Computed values

Crystal	Symmetry	System	Functional	Defect formation energy [eV]
monoclinic Ti3MgN4	#12	neutral nitrogen vacancy defect (VN), at the N-rich extreme	DFT-r2SCAN	3.4
Sr2TaN3	C2/c	neutral Ta vacancy, Ta-rich	DFT-r2SCAN	7.1
PbTi2O6	C2/m	neutral O vacancy, O-rich	r2SCAN+rVV10	1.5
monoclinic PtCa2N2	#12	neutral nitrogen vacancy defect (VN), at the N-rich extreme	r2SCAN+rVV10	1.9
gamma-InSe	-	neutral selenium vacancy defect (VSe), at the Se-rich extreme	r2SCAN+rVV10	2.6
tetragonal ordered Mg0.5Hg0.5Se	#122	neutral mercury vacancy defect (VHg), at the Hg-rich extreme	r2SCAN+rVV10	2.8
orthorhombic Nb2SmN4	#63	neutral nitrogen vacancy defect (VN), at the N-rich extreme	DFT-r2SCAN	2.3
orthorhombic HgLiAsO4	#63	neutral oxygen vacancy defect (VO), at the O-rich extreme	DFT-r2SCAN	2.4
cubic Fe2Zr4N	#227	neutral nitrogen vacancy defect (VN), at the N-rich extreme	DFT-r2SCAN	4.4
tetragonal AlAgGeTe4	#82	neutral tellurium vacancy defect (VTe), at the Te-rich extreme	DFT-r2SCAN	1.8
orthorhombic BaGe2O5	#64	neutral oxygen vacancy defect (VO), at the O-rich extreme	DFT-r2SCAN	3.1
monoclinic ordered AgGa0.5Al0.5O2	#7	neutral oxygen vacancy defect (VO), at the O-rich extreme	DFT-HSE06	3.7